Calculated properties

Within RPBE, the (101̄0) surface plane of hexagonal Tc₃Co (#194) (remark: on (10−10), next to Co and Tc) is found to have a barrier to splitting gaseous N2 in RPBE of 0.40 eV, a barrier to splitting adsorbed N2 in RPBE of 1.01 eV, a transition-state energy for splitting N2 in RPBE of 0.40 eV and an energy of N2's fragments side by side in RPBE of -1.24 eV.
Within DFT-r2SCAN, trigonal Ca₈Mn₁₅BeP₁₆ (#156) is found to have a volume of 19 Å³ per atom.